Simulation summary

The reaction BH2* → BH* + H* (decomposition of an adsorbed fragment; the group's H moves to a surface Si atom that is three or more bonds from its site, and its B atom bonds to a surface Si atom that is two bonds from its site) at the two atoms of one dimer (Si-BH2 and Si-H) on otherwise clean Si(001)-2×1, strained by +3.0% in its plane (2.51 nm² cell) was studied in r²SCAN+rVV10 (remark: a bare dimer is flat rather than buckled in some state; on this stretched face a flat dimer may be lower; the surface rearranged as it relaxed), where its R(H-Si) in the transition-state geometry, new bond equals 1.71 Å, its R(B-Si) in the transition-state geometry, new bond equals 3.78 Å, its transition-state interatomic distance of the B–H bond broken in the reaction equals 1.90 Å and its lower bound on the imaginary mode frequency at the first-order saddle point equals 1126 cm-1.